## NaLi3Sn2O6 in P1
DFT-PBEsol results
remark: doubtful: the cell and its end members may not have kept one structure
mixing enthalpy with respect to C2/c Na₂SnO₃ and C2/c Li₂SnO₃: 18.18 meV per atom